Task: estimate the r²SCAN result for CuZnO2 (space group P3m1) (-2% uniaxial strain along [1-100]).
Answer: cell parameter a 3.154 Å, lattice constant c 5.282 Å, calculated density 5.785 g cm⁻³, average nearest-neighbor distance ⟨dNN⟩ 1.937 Å, min. Zn–1NN distance 1.943 Å and first-shell Zn bond distance (max.) 2.000 Å